Simulation summary

## rock-salt holmium monobismuthide
r2SCAN+rVV10 results
remark: metallic, and in good metals electrons carry most of the heat
bulk over shear modulus: 1.59
longitudinal sound speed: 3.36 km/s
transverse sound speed: 1.96 km/s
mean sound speed: 2.18 km/s
Debye temperature: 208 K
minimum lattice thermal conductivity: 0.42 W/(m K)

## rhombohedral Ti3Pd2Zn2 in R-3m, no. 166
r2SCAN results
electrons per atom (filled shells, Ti 3d): 3.0
band centre from the Fermi level (filled shells, Ti 3d): -1.59 eV
electrons per atom (filled shells, Pd 4d): 9.3
band centre from the Fermi level (filled shells, Pd 4d): -3.75 eV
electrons per atom (filled shells, Zn 3d): 9.9
band centre from the Fermi level (filled shells, Zn 3d): -7.36 eV

## orthorhombic Sr2InSbSe5 in Cmc21, no. 36
r2SCAN + SOC results
valence spin splitting: 12 meV
conduction spin splitting: 0.00 meV
conduction spin splitting coefficient α: 0.18 eV Å

## rhombohedral RbNbCl6 in R-3, no. 148
r2SCAN+rVV10 results
nearest neighbours (Nb–Cl): 2.36 Å
nearest neighbours (Rb–Cl): 3.48 Å

## tetragonal Cs2OsBr2Cl4 in I4/mmm, no. 139
r2SCAN+rVV10 results
sizes of spin moments (with spin-orbit coupling, Os): 1.11 μB

## triclinic KRu(PO4)2 in P-1, no. 2
r2SCAN results
mean Bader charge (K): 0.91 e
mean Bader charge (Ru): 2.28 e
mean Bader charge (P): 3.86 e
mean Bader charge (O): -1.36 e

## Rb2TaBr4F2 in C2/m
r2SCAN+rVV10 results
mean Bader basin volume (Rb): 27.5 Å³
mean Bader basin volume (Ta): 12.5 Å³
mean Bader basin volume (Br): 38.2 Å³
mean Bader basin volume (F): 17.8 Å³

## tetragonal Cu2ZnO4 in I41/a, no. 88
HSE06 results
calculated band gap: 2.02 eV